Computed values

the gas-phase reaction Si(CH3)3(OCH3) + Si(OH)2(OSiH3)2 → Si(CH3)3(OSi(OH)(OSiH3)2) + CH3OH (second reactant: a molecular model of a geminal silanol; surface modeled: silica) was studied in transition-state theory with Eckart tunneling on PBE0-D3(BJ)//ωB97X-D3(BJ) (remark: not checked against measurements), where its log10 of the high-pressure-limit rate constant (cm³ molecule⁻¹ s⁻¹) at 100 °C equals -30.0, its log10 of the high-pressure-limit rate constant (cm³ molecule⁻¹ s⁻¹) at 200 °C equals -27.3, its log10 of the high-pressure-limit rate constant (cm³ molecule⁻¹ s⁻¹) at 300 °C equals -25.5 and its log10 of the high-pressure-limit rate constant (cm³ molecule⁻¹ s⁻¹) at 400 °C equals -24.2.
A Ga atom (bonded to 4 O; 3.36 Å from the defect) at an O vacancy holding two H (charge +2; as one H on metal and a hydroxyl; the missing O was bonded to 2 Ga and 1 Zn; nearest metals Ga at 1.8 Å, Zn at 2.0 Å, Ga at 2.7 Å, Zn at 3.1 Å and Zn at 3.6 Å) in reduced-density amorphous InGaZnO₄ (ρ = 5.24 g cm⁻³) was studied in r²SCAN (remark: not checked against measurements; a learned potential made the glass; without the cell's charged background, about 0.2 eV higher per unit of positive charge; with the core hole its sign may differ), where its Ga 1s binding energy shift without final-state effects, relative to the Ga average in the defect-free film equals 0.19 eV and its initial-state ΔBE(Ga 1s) vs. the same atom without the defect equals 0.07 eV.